Computed values

When tetragonal Sc<sub>4</sub>InN<sub>5</sub> (space group I4/m, tetragonal) is calculated with PET-OMat-S (machine-learned potential), the volume is 11.8 Å^3/atom.
When tetragonal In<sub>3</sub>Ir<sub>4</sub>Fe (space group P4/mmm, tetragonal) (on the lattice of FeIr4Al3) is calculated with r²SCAN+rVV10, the net magnetic moment μ is 0.54 Bohr magnetons per atom.